Simulation summary

Within PBEsol, a single Cu adatom on the Cu_0.75Sb_0.25 surface alloy on Cu(100) (alloyed in the top layer only) (remark: the same calculation in r2SCAN+rVV10 missed its lab check on metal adatoms; the adatom is metastable, as it's lower once it enters or rearranges the surface; the added element's arrangement is assumed) is found to have an adatom adsorption energy, E$_{ads}$ = E(slab+atom) − E(slab) − E(atom) of -2.899 eV.
Within r2SCAN+rVV10, the etch step SF4(g) → 3 F (each on 1 Si) + SF (on 1 N), with the surface's Si-N parted (SF4 breaking its S-F bond) on bare β-Si3N4(0001) (1.50 nm² cell) (remark: the surface is metastable, as it has a lower form) is found to have a ZPE correction to the reaction energy (separated reactants → product) of 0.05 eV.
*CoHCl + *H → *CoCl + *H$_{2}$ on Co(0001) was studied in harmonic transition-state theory on r2SCAN+rVV10//rev-vdW-DF2 (remark: the same calculation in rev-vdW-DF2 missed its lab check on barriers; only an estimate, as no saddle converged), where its 200 °C forward rate constant per site at unit coverages, log10(k/s⁻¹) equals 2.7, its 300 °C forward rate constant per site at unit coverages, log10(k/s⁻¹) equals 4.8, its 400 °C forward rate constant per site at unit coverages, log10(k/s⁻¹) equals 6.2 and its log10 of the reverse rate coefficient in s⁻¹ per surface site at 300 °C, for unit coverages of the reacting species equals 9.8.
Within r²SCAN, a regular Si-Si bond with added H and Cl near the interface of SiO2 on Si(001) (model 2) (at a depth of 1.9 Å in the Si from interface 1) (remark: one site in one model; shallow levels aren't counted) is found to have a charge state stable for all Fermi levels in the Si band gap of 0.00 e.
Within ωB97M-V//PBE0-D3(BJ), the gas-phase reaction BiH2(SiH3) → BiH2 + SiH3 (remark: not checked against measurements) is found to have a DH_298 (bond dissociation enthalpy) of 218.0 kJ mol⁻¹, a G(products) − G(reactants) at 298 K and 1 bar of 175 kJ mol⁻¹, a G(products) − G(reactants) at 500 K and 1 bar of 146 kJ mol⁻¹ and a G(products) − G(reactants) at 700 K and 1 bar of 118 kJ mol⁻¹.
Within r2SCAN+rVV10, a vacuum-separated ZrO$_{2}$ (111) slab containing 5 cation layers and constructed from the monoclinic structure (space group P21/c) (surface excess of 4 O per 49 Å² on each side, as peroxo species) (remark: the same calculation in HSE06 missed its lab check; the k-mesh can miss a band edge) is found to have an ionization energy (IE) from the bulk VBM to the mean vacuum level of the two faces of 8.41 eV.
Within transition-state theory on ωB97M(2)//PBE0-D3(BJ) with Lindemann falloff, the gas-phase reaction Al(EtCp)Cl2 → AlHCl2 + cyclo[C(CHCH3)CHCHCHCH] (remark: the same calculation in ωB97M-V missed its lab check on main-group rates; a bond opens before this saddle, over an unknown barrier) is found to have a log₁₀ k$_{ub}$ (s⁻¹), upper bound at T = 300 °C and p(N$_{2}$) = 100 Pa of -4.9.
Within RPBE//r2SCAN+rVV10, the reaction O-SiMe3* + OH → O-SiMe2(CH2)* + H2O (hydrogen abstraction by a radical; following O-H* + SiMe3(NMe2) → O-SiMe3* + HNMe2; the grafted Si is bonded to one O of the surface) on α-cristobalite SiO2(101) with 4.9 single silanols per nm² (1.63 nm² cell) (remark: not checked against measurements) is found to have a reaction energy ΔE, separated reactants → separated products of -0.82 eV, a ΔE$_{rxn}$ from the separated reactants to the adsorbed products, prior to desorption of -0.82 eV and an energy cost of desorbing the gaseous product from the surface of 0.00 eV.
Within transition-state theory on r2SCAN+rVV10, the reaction Mo(MeCp)(CO)2(NO) → Mo(MeCp)(CO)(NO)* + CO (Mo(MeCp)(CO)2(NO) = dicarbonyl(methylcyclopentadienyl)(nitrosyl)molybdenum) at a full inhibitor layer of (dimethylamino)trimethylsilane (bound by SiMe3(NMe2) + H* → SiC3H9* + C2H7N; 2.7 per nm²), less one molecule per cell, on amorphous Al$_{2}$O$_{3}$ with 7.2×10¹⁴ OH/cm² (A = 1.11 nm², P = 10 Pa) (remark: not checked against measurements; from a constrained structure, not a true saddle; one patch of a glass that a learned potential made; the slab has a lower form; the true top may be higher; with estimated vibrations) is found to have an Arrhenius E$_{a}$ of the reaction from the adsorbed state at 250 °C of 0.81 eV, a log10 of the prefactor of the reaction from the adsorbed state in s⁻¹ at 250 °C of 13.1, a log10 of the forward rate constant from the adsorbed state (s⁻¹) at 250 °C of 5.3, a lg(k$_{rev}$/s⁻¹), T = 250 °C of 6.6 and a log10 of the reaction probability per impingement at T = 250 °C of -6.5.
Within r2SCAN+rVV10, HF adsorbed on bare WC(0001), ending in W (coverage 1.14 per nm², intact) is found to have a surface deformation energy of 0.02 eV, an E(adsorbate in adsorbed geometry) − E(relaxed free adsorbate) of 0.05 eV, an interaction energy between the distorted adsorbate and distorted surface of -0.51 eV, a nonlocal dispersion component of E$_{ads}$ of -0.11 eV, a change in zero-point energy upon adsorption of 0.02 eV and a highest adsorbate harmonic frequency of 3159 cm⁻¹.
The reaction Mo(NtBu)2(NMe2)2 → Mo(NtBu)2(NMe2)* + NMe2* (Mo(NtBu)2(NMe2)2 = bis(tert-butylimido)bis(dimethylamido)molybdenum) at a full inhibitor layer of aniline (bound by aniline → C6H6N* + ½ H2; 2.0 per nm²), less one molecule per cell, on pristine W(110) (A = 1.48 nm², P = 10 Pa) was studied in transition-state theory on rev-vdW-DF2//r2SCAN+rVV10 (remark: not checked against measurements; with estimated vibrations), where its base-10 logarithm of the per-site net rate in s⁻¹ at 150 °C, assuming no competing reactions equals 4.2, its base-10 logarithm of the per-site net rate in s⁻¹ at 250 °C, assuming no competing reactions equals 4.1 and its base-10 logarithm of the per-site net rate in s⁻¹ at 350 °C, assuming no competing reactions equals 2.5.
the first transition state in the aqueous cleavage of the Si-N bond of Si(OSiH3)(NH2)2-NHSiH3 (a cluster model of silicon oxynitride) by water (3 further explicit waters, in pure water, associative path; at this point: Si-O forms) was studied in ωB97M-V/SMD//B3LYP-D4, where its WBI of the Si–N bond to the leaving group equals 0.80, its IAO atomic charge at the Si centre equals 1.82 e, its IAO atomic charge on the departing N atom equals -1.20 e and its Si-O Wiberg bond order (forming bond) equals 0.07.
Within PBEsol, anatase TiO$_{2}$ co-doped with 1 Gd on Ti and 1 F on O sites per 8 formula units (lowest-energy ordering found, mechanically free, monoclinic Cm, ideal anatase axes chosen so that a ≤ b) (remark: the same calculation in PBEsol on the r2SCAN+rVV10 structure missed its lab check) is found to have an optical relative permittivity parallel to a of 5.74, a high-frequency dielectric constant along b of 6.24 and an electronic (ion-clamped) permittivity along c of 5.67.
Within HSE06, a P dopant on a Se site in wurtzite cadmium(II) selenide (remark: a charge may not be stable; a lower state may be missing; a further charge may be stable; not checked against measurements) is found to have an upper limit of the stable charge-state range of 3 e.
The reaction GeH4(g) → GeH3* + H* (dissociative adsorption) at two neighbouring atoms of a step's edge (bare Si and bare Si) on otherwise hydrogen-covered silicon (001)-(2×1) surface with SB steps in the nonrebonded configuration (A = 4.73 nm² per surface cell) was studied in transition-state theory on HSE06-D3(BJ)//r2SCAN+rVV10 (remark: r2SCAN+rVV10 missed its lab check on barriers; a spin crossing wasn't calculated), where its log10 of the rate constant in s⁻¹ from the adsorbed state at 800 °C equals 10.5.
Within ωB97M-V/C-PCM//B3LYP-D4 with no outer waters, [Ru(H$_{2}$O)$_{6}$]³⁺(aq) + CHN$_{4}$⁻(aq) ⇌ [Ru(CH$_{2}$N$_{4}$)(OH)(H$_{2}$O)$_{4}$]²⁺(aq) + H$_{2}$O (ligand, in any protonation state: tetrazolate) (remark: the same calculation in ωB97M-V/SMD missed its lab check) is found to have a log10 of the association constant at 25 °C of 29.3.
Within r2SCAN-D4//ωB97X-D3(BJ), cleavage of the GeF$_{2}$I–I bond in gas-phase GeF$_{2}$I$_{2}$ (remark: not checked against measurements) is found to have a bond cleavage energy at 0 K of 2.47 eV.
Within rev-vdW-DF2, the reaction SiH2OH* → SiH2* + OH* on Ru(10-11) (remark: this method missed its lab check; the barrier may be far too high, as the path may not begin at the reactant's lowest pose; no saddle, as the path falls straight to the products) is found to have an energy barrier of the proposed pathway from the adsorbed reactant of 0.94 eV.
Within scalar-relativistic MP2, the Zr + Bi system (two neutral atoms in free space) (vs. E$_{cm}$, classical scattering on the repulsive part of V(r), lowest state found) (remark: not checked against measurements; less sure, as one determinant describes the pair poorly) is found to have an elastic momentum-transfer cross section Q$_{m}$ at 100 eV of 5.90 Å², an elastic momentum-transfer cross section Q$_{m}$ at 300 eV of 3.73 Å², an elastic momentum-transfer cross section Q$_{m}$ at 1000 eV of 2.10 Å² and an elastic momentum-transfer cross section Q$_{m}$ at 3000 eV of 1.16 Å².
SiF(ads) on Rh(111) (in-plane cell area 1.01 nm²) was studied in rev-vdW-DF2 (remark: at best metastable in rev-vdW-DF2; lies above a mixture of thinner and denser layers in rev-vdW-DF2), where its ΔE$_{f}$ per adsorbate at θ = 13.9 nm⁻² (ref. HF(g), SiH$_{4}$(g), H$_{2}$(g)) equals -2.10 eV.
Within RPBE, diffusion of the Si self-interstitial along the coincidence interface of Si-terminated CoSi2(111) with N-terminated WC-type TaN(0001) (7:12 coincidence cell, rotation angle 10.9°, TaN strained by -2.2% and -2.2%) (remark: the same calculation in r2SCAN missed its lab check; an idealized interface; a path might leave an antisite behind; a lower structure may exist; the clean interface may be only metastable) is found to have a migration barrier along [$\bar{1}$01] of 2.28 eV and a migration barrier along [1$\bar{2}$1] of 2.28 eV.
Within TASK, an O vacancy near the interface of SiO2 on 4H-SiC(11-20) (4.9 Å into the amorphous SiO2 from interface 1, at a site bonded to 2 Si) (remark: one site in one model; a metastable level in HSE06; the same calculation in HSE06 missed its lab check) is found to have a +1/0 trap level above the valence band edge of 4H-SiC of 0.02 eV.
Within HSE06 at r2SCAN's lattice, a Si–Si defect pair (Si$_{Hf}$–Si$_{Hf}$) in orthorhombic HfO$_{2}$ (hafnium dioxide) in Pca2$_{1}$ (charge 0, C1 symmetry, local vibrational mode: the highest of 2 found about its light atoms, mostly of atoms other than the defect's Si and Si) (remark: its lab check passed, but had no case like this) is found to have an ω$_{harm}$ (96-site cell) of 843 cm⁻¹.
Within PBE0-D3(BJ) on a saddle from the learned potential OrbMol-v2, the oxidative addition reaction Ni(CO)$_{3}$ + HCl → NiHCl(CO)$_{3}$ in the gas phase (remark: not checked against measurements; DFT didn't confirm this saddle) is found to have a singlet TS electronic energy with respect to the isolated reactants of 63.8 kJ mol⁻¹.
Within r²SCAN, an O atom (bonded to 1 In, 1 Ga and 1 Zn; 2.47 Å from the defect) at interstitial H (charge -1; as H on metal; nearest metals Zn at 1.7 Å, In at 2.0 Å, Ga at 2.4 Å, Zn at 3.0 Å and Ga at 3.1 Å) in amorphous InGaZnO$_{4}$ generated with a cooling rate of 3 K/ps (remark: such values missed their lab check; a learned potential made the glass; usually not the lowest form at this charge) is found to have a NQCC C_Q for ¹⁷O of 5.37 MHz and a η (EFG) of 0.32.
an O vacancy in amorphous In-Zn oxide (In:Zn = 5:1) (mean over sites) was studied in HSE06 (relaxed in HSE06) + transition-state theory with r2SCAN prefactors (remark: a learned potential made the glass; not checked against measurements), where its common logarithm of the vacancy jump frequency in s⁻¹ over the lowest barrier, charge state +2, at 100 °C equals 5.4, its common logarithm of the vacancy jump frequency in s⁻¹ over the lowest barrier, charge state +2, at 250 °C equals 7.4 and its common logarithm of the vacancy jump frequency in s⁻¹ over the lowest barrier, charge state +2, at 400 °C equals 8.7.
Dicarbonyl(methylcyclopentadienyl)(nitrosyl)molybdenum adsorbed on a full inhibitor layer of acetic acid (bound by AcOH → C2H3O* + O* + ½ H2; 3.9 per nm²) on pristine Mo(110) (A = 1.54 nm² per cell) was studied in transition-state theory on optB88-vdW//r2SCAN+rVV10 (remark: not checked against measurements; with estimated vibrations), where its Arrhenius E$_{a}$ for molecular desorption at 250 °C equals 0.78 eV, its log10 of the rate constant for non-dissociative desorption in s⁻¹ at 150 °C equals 8.5, its log10 of the rate constant for non-dissociative desorption in s⁻¹ at 250 °C equals 10.3 and its log10 of the rate constant for non-dissociative desorption in s⁻¹ at 350 °C equals 11.5.
Al(C$_{2}$H$_{5}$)$_{2}$I adsorbed on an aluminum-terminated γ-TiAl(110) slab was studied in rev-vdW-DF2 (remark: some starts fell apart, so it may be short-lived), where its Al-I bond length of the adsorbed species equals 2.96 Å.
gaseous C4H2⁺ (doublet, cation of: butadiyne) was studied in ωB97X-D3(BJ), where its zero-point energy equals 1.017 eV, its lowest harmonic wavenumber ν̃_min equals 209 cm⁻¹ and its highest harmonic frequency equals 3384 cm⁻¹.
gaseous NbCl5 was studied in PBE0-D3(BJ), where its shortest centre–ligand Nb–Cl bond length equals 2.263 Å, its r$_{max}$(Nb–Cl), central atom to ligand equals 2.312 Å, its intrinsic atomic orbital (IAO) charge of the central Nb atom equals 1.28 e and its q$_{Bader}$(Nb), central atom equals 2.43 e.
t-phase ZrO$_{2}$ (P42/nmc) with 6.25% Gd (cation-site basis) and 1.56% compensating O vacancies (O-site basis) (ε$_{xx}$ = ε$_{yy}$ = -1% referred to the polar phase's (001) plane, this phase's own lowest-energy orientation, one SQS realization, Zr$_{30}$Gd$_{2}$O$_{63}$) was studied in r2SCAN+rVV10 (remark: not checked against measurements), where its one third of the trace of the optical dielectric tensor equals 5.04.
a vacancy of S beside a vacancy of S across the layer in free-standing monolayer 2H-MoS2 was studied in HSE06 (remark: not checked against measurements), where its neutral formation energy referenced to α-S equals 5.78 eV, its neutral defect formation energy (Mo-rich) equals 2.86 eV and its neutral defect formation energy (S-rich) equals 5.78 eV.